formula; space group; case; functional; remark; electron affinity (EA) [eV]; experiment
ordered Sc0.6Al0.4N(010) surface; Immm; 8.9 Å thick film; LDA; -; 3.66; -
vacancy-ordered double perovskite K2PtBr6(111) surface; -; 5.8 Å thick film; PW91; -; 4.71; -
Ga3Al2AsSb4(100) surface; Imm2; 8.6 Å thick film; PBEsol; -; 4.22; -
CdHgS2; -; (11-20) film, about 8 Å thick, with Te for the outermost S; PBEsol; -; 4.00; -
ordered Mg0.5Cd0.5Se(110) surface; I-42d; 8.5 Å thick film; PBEsol; -; 4.03; -
3C-SiC; F-43m; (110) surface, 7.7 Å film, hydrogen-capped; PBE0@PBE; -; 2.42; -
GaP; -; slab model of the (10-10) surface, around 10 angstroms thick, outermost phosphorus swapped out for nitrogen; PBEsol; -; 4.23; -
InN(110) surface; F-43m; 10.6 Å thick film; revPBE+D3(BJ); -; 4.60; InN (P63mc): electron affinity = 5.8 eV (approximate)
ZnS; -; slab model of the (110) surface, around 10 Å in thickness; PBEsol; -; 3.61; -
AlB3N4; -; two-dimensional crystal; TPSS; -; 1.31; -
Mo3S4Se2; Cm; sheet, 1 layer; r2SCAN+D3(BJ)-ATM; doubtful; 4.37; -
SiGe; P63mc; (10-10) surface, 13.6 Å film, hydrogen-capped; PBEsol; -; 3.81; -
Cd5S2Se2Te(100) surface; I-4m2; 8.6 Å thick film; PBE+D3; -; 4.21; -
ordered PbS0.5Se0.5(110) surface; P4/mmm; 12.0 Å thick film; LDA; -; 3.64; -
InGaAsSb(100) surface; Pmm2; 10.9 Å thick film; HSEsol; -; 3.97; -
LiPbOI(010) surface; C2/m; 6.1 Å thick film; r2SCAN+rVV10; -; 2.70; -
InGaAlAs3(010) surface; Imm2; 6.2 Å thick film; r2SCAN; -; 4.71; -
Si6As5P; -; two-dimensional crystal; PBE+D3(BJ); doubtful; 3.78; -
wurtzite ZnTe(10-10) surface; -; 11.1 Å thick film; PBE+D3(BJ); -; 3.40; ZnTe (F-43m): electron affinity = 3.5 eV (approximate value)
BP; P63/mmc; two-dimensional crystal, 2-layer-thick film; r2SCAN; -; 4.78; -
PdTe2(001) surface; Pa-3; 6.7 Å thick film; PBE; -; 4.68; -
ordered AlAs0.5Sb0.5(11-20) surface; P3m1; 4.2 Å thick film; PBE0@PBE; -; 3.18; -
Ta2O5(010) surface; Pmmn; 6.6 Å thick film; PBEsol; -; 4.05; Ta2O5 (phase not stated): electron affinity = 3.3 eV
LiBSe2(11-20) surface; P3m1; 3.5 Å thick film; PBE+D3(BJ); -; 3.37; -